formula & symmetry & case & method & remark & result \\
\hline
HZO & #7 & H_i-Ti_Hf pair, polar orthorhombic, layer-by-layer Hf/Zr ordering on (001), defect charge +1 & r2SCAN & such values missed their lab check, which had only other elements; the frozen core may make Hf's shifts 10 to 20% too large & initial-state shift in Hf 4f core-electron binding energy (ΔCEBE) from its perfect-crystal value, for a single atom 3.1 Å from the defect center 0.15 eV; initial-state shift in Hf 4f core-electron binding energy (ΔCEBE) from its perfect-crystal value, for a single atom 3.2 Å from the defect center 0.20 eV \\
Mo-doped Σ5 (001) twist grain boundary of fcc Rh & - & solute coverage of 1.38 nm⁻² & PBEsol & the same calculation in r2SCAN missed its lab check & minimum segregation energy over all sites, relative to the most stable bulk Rh site (negative if bound) -0.17 eV \\